formula, space group, system, method, remark, net spin magnetization integrated over the cell [Bohr magnetons], highest spin moment of any atom [Bohr magnetons]
HZn2BO4, P21, "neutral Zn vacancy (site 2 of 2), 32-atom cell", SOGGA, -, 2, 0.315
Tl2InTiCl6, R-3, "Br substituting for Cl, 1 in 18", r²SCAN, -, 3, 0.867
KC₂N₂I, "C2/m, No. 12", "substitutional boron on the carbon site, sublattice concentration 1/8", vdW-DF-cx, -, 1, 0.372
CuInHf₂O₆, "R3, No. 146", "neutral missing hafnium atom (site 1 of 2), calculated in a cell of 40 atoms", rVV10, "doubtful: the moment doesn't fit the electron count, so bands are partly filled on this k-mesh", 1.198, 0.754
CeNiAs, "P6̄m2, No. 187", "neutral missing cerium atom, calculated in a cell of 24 atoms", vdW-DF-cx, -, 2.847, 0.424
Hf₂WIrO₈, "Cmmm, No. 65", "neutral missing hafnium atom, calculated in a cell of 24 atoms", r²SCAN, doubtful, 2, 0.835
YAB (YAl3B4O12), R32, "Zn substituting for Al, 1 in 6", r²SCAN, -, 1, 0.131
H₂CuFe₂As₂O₁₀, "P1̄, No. 2", "substitutional tin on the arsenic site, sublattice concentration 1/4", r²SCAN, not the ground state, 21, 4.026
KGdS₂, "R3̄m, No. 166", "substitutional nitrogen on the sulfur site, 12.5% N-doped", TASK, -, 27, 6.762
LaNbO₄ (lanthanum niobate), "P2₁, No. 4", "neutral missing lanthanum atom, calculated in a cell of 24 atoms", SCAN+rVV10, -, 3, 0.666
RbAuI₄O₁₂, "C2, No. 5", "neutral missing iodine atom (site 2 of 2), calculated in a cell of 36 atoms", MS-B86bl, -, 1, 0.389
PbReF₆, "R3̄, No. 148", "neutral rhenium self-interstitial, calculated in a cell of 32 atoms", DFT-LDA, -, 9, 2.264